Calculated properties

Calculations on an isolated slab with 6 metal-atom layers built from bulk P21/c ZrO2 in the (010) orientation (HCl adsorbed on both faces, 2 per 27 Å² on each) with r2SCAN+rVV10 (remark: not checked against measurements) yield a surface energy per unit area (mean of both faces, relative to the crystal and free HCl at 0 K) of -0.17 J/m^2, an excess energy over the bulk monoclinic (P21/c) polymorph and free HCl molecules at 0 K of -46.3 meV per cation and a total-energy change on adsorption per HCl added to the pristine slab (negative if stabilizing) of -1.478 eV.

Calculations on a free-standing (111) slab of polar orthorhombic (Pca21) HfO2 with 5 cation layers (P along c, 1 F⁻ adsorbed on the P+ surface and 1 F substituting for O on the P− surface per 45 Å²) with PBEsol on r2SCAN+rVV10 geometries (remark: not checked against measurements) yield a surface energy per unit area (mean of both faces, relative to the crystal and free HF and H2O at 0 K) of 0.85 J/m^2, an E_form referenced to monoclinic P21/c bulk and free molecular HF and H2O at 0 K of 297.4 meV per cation, an energy of the parent bulk crystal relative to the bulk monoclinic (P21/c) phase of 60.0 meV per cation, an energy change relative to the clean slab per surface charge pair added, with HF uptake and H2O release (negative if favourable) of -3.225 eV and a vacuum level difference between the polar faces (positive minus negative) of 0.59 eV.

With PBEsol on r2SCAN+rVV10 geometries, we obtain for a free-standing (100) slab of antipolar orthorhombic (Pbca) Hf0.5Zr0.5O2 with 12 cation layers (indices in the a, b, c = 10.0, 5.2, 5.1 Å setting, Hf/Zr alternating plane by plane, adsorbate-free) (remark: not checked against measurements) a surface energy per unit area (mean of both faces) of 1.83 J/m^2, an E_rel (reference: bulk monoclinic P21/c) of 292.9 meV per cation, an energy of the parent bulk crystal relative to the bulk monoclinic (P21/c) phase of 40.9 meV per cation and a magnitude of the vacuum potential step across the slab of 0.00 eV.